First-principles data

[HSE] KAuSe in Cmcm, (010) surface, 12.2 Å film: calculated smallest direct gap = 2.796 eV
[GAM] trigonal As1 Ga1 Si1 Te1 in P3m1, sheet, N = 2 layers (remark: doubtful): calculated smallest direct gap = 0.927 eV